Computed values

The step along [-111] on the (211) surface of W (Im-3m) (unreconstructed, one layer high) was studied in PBEsol (remark: the same calculation in r2SCAN+rVV10 missed its lab check; not converged with the slab's thickness or the k-mesh; depends on the convention for the terraces' area, here their perpendicular projection), where its line energy of an isolated step (extrapolated from terraces 6.7 to 15.6 Å wide) equals 69.4 meV/Å.